Calculated properties

1. P on Ge's site with added H near the interface of pseudomorphic Si0.5Ge0.5 on Si(001), 3.5 Å deep in Si0.5Ge0.5, measured from interface 1: HSE06 hybrid DFT (remark: one site in one model; the passivant doesn't stay bonded at the defect; not checked against measurements) E_bind(H) (relative to the isolated atom, ε_F at the VBM of Si0.5Ge0.5, positive if exothermic) 0.93 eV, binding energy with respect to free atomic hydrogen for a mid-gap Fermi level in Si0.5Ge0.5 (positive means favourable) 1.29 eV, E_bind(H) (isolated-atom reference, exothermic positive, E_F = E_CBM of Si0.5Ge0.5) 1.66 eV
2. Hf0.75Zr0.25O2 in the tetragonal P42/nmc structure with Y replacing 12.5% of the cations, charge-balanced by vacancies on 3.12% of the O sites, 0 GPa, Hf21Zr7Y4O62 quasirandom supercell, single configuration: HSE06 hybrid DFT (remark: not checked against measurements) tr(ε_∞)/3 4.42
3. Mo2C (Pbcn, no. 60), O_i, O at its most stable position, relative to O2 gas: RPBE on rescaled r2SCAN geometries (remark: not checked against measurements; the lowest interstitial has a host atom off its site, which may take a high barrier to reach; in the undisturbed crystal it would dissolve less, bind to vacancies more strongly and perhaps move faster) solution energy without ZPE correction 0.14 eV, energy of solution corrected for zero-point vibrations using r2SCAN frequencies 0.21 eV
4. AlN, W_Al, M_tot = 2 μ_B at q = +1, M_tot = 3 μ_B at q = 0: HISS (remark: the spin is unsure; such values missed their lab check) lattice relaxation energy in charge state +1, starting from the relaxed structure of charge state 0 1.22 eV, Huang–Rhys factor in charge state +1, starting from the geometry of charge state 0 42, effective phonon frequency ħΩ for charge state +1 in the +1/0 configuration coordinate diagram 25 meV, lattice relaxation energy in charge state 0, starting from the relaxed structure of charge state +1 0.86 eV, Huang–Rhys factor in charge state 0, starting from the geometry of charge state +1 32, effective phonon frequency ħΩ for charge state 0 in the +1/0 configuration coordinate diagram 22 meV
5. the gas-phase protolysis Cu(dmap)2 + (CH3)2NNH2 → Cu(CH3N(CH3)NH)(dmap) + Hdmap, Hdmap: 1-dimethylamino-2-propanol, dmap: 1-dimethylamino-2-propoxide: r2SCAN-D4//ωB97X-D3(BJ) (remark: the same calculation in ωB97M-V missed its lab check on activation energies; the saddle lies below the separated products) Δ‡H at 298 K (doublet PES, referenced to separated reactants) 9.8 kJ mol⁻¹
6. H3PO4-mediated Sn–O bond scission in the SnO2 model cluster Sn(OH)3-OSn(OH)3 in water, 1 further explicit water, etchant at 1 mol/L, an alternative to the lowest path found, a path on which the metal first binds the new group: ωB97M-V/C-PCM//B3LYP-D4 (remark: this method missed its lab check; the metal has fewer neighbors than in many solids, so may react far more easily than its film; the metal may hold too few waters; ωB97M-V's barriers on metals are below measured ones; forms with a further bridge, which can be much lower, were left out) Gibbs free energy barrier at 25 °C (largest rise from the reactants or any preceding minimum) 71.0 kJ mol⁻¹
7. SnF4 (001) surface, ligand transfer F* + Sn(acac)2 → acac* + SnF(acac), which hands acac to a top Sn atom (originally bonded to 6 F), lateral cell area of 1.65 nm²: r2SCAN+rVV10 ZPE(separated products) − ZPE(separated reactants) 0.01 eV
8. additional boron atom in the amorphous Ta36Si14N50 matrix, relaxed from the largest voids, site-averaged: PBEsol on r2SCAN geometries (remark: the same calculation in r2SCAN missed its lab check; a learned potential made the glass; the glass settled further at some sites; an estimate, as the glass settled further at some sites; single hops understate the barrier to diffusion) solution energy at the easiest hop's saddle against bulk B 1.21 eV
9. an intermediate of the gas-phase ligand exchange RuF5 + SiH2I2 → RuF4I + SiH2FI, quartet, whose only reacting bonds are the old Ru-F and the new Si-F: r2SCAN-D4//ωB97X-D3(BJ) (remark: not checked against measurements) ΔH(298 K) relative to separated reactants -27.0 kJ mol⁻¹
10. MgO, Hg_Mg, in the q = 0 charge state: r2SCAN meta-GGA (remark: such values missed their lab check, which had only other elements; the frozen core may make Mg's shifts 10 to 20% too large) initial-state Mg 2p BE shift vs. the perfect crystal (avg. of 9 atoms, 3.0 Å from defect center) 0.12 eV, initial-state Mg 2p BE shift vs. the perfect crystal (avg. of 6 atoms, 4.3 Å from defect center) -0.18 eV
11. Si dangling bond (backed by three C) with B in place of the Si near the interface of SiO2 on the polar faces of 4H-SiC (model 3), distance from interface 1 0.7 Å, within 4H-SiC, (0001) Si-face in contact with SiO2: HSE06 hybrid DFT (remark: one site in one model; this method missed its lab check) defect level (0/-1) above E_V of 4H-SiC 3.13 eV
12. amorphous SiO2 with a surface fluorine density of 4.1 nm⁻², Si atom (bonded to 3 O and C) of intact adsorbed (3-aminopropyl)triethoxysilane, θ = 0.69 nm⁻²: HSE06 ΔSCF on r2SCAN+rVV10 geometries (remark: not checked against measurements; one small patch, and a learned potential made the glass; the surface is metastable, as it has a lower form) core-level Si 2p3/2 binding-energy shift (relative to Si bonded to 3 O and C in gaseous APTES) 0.73 eV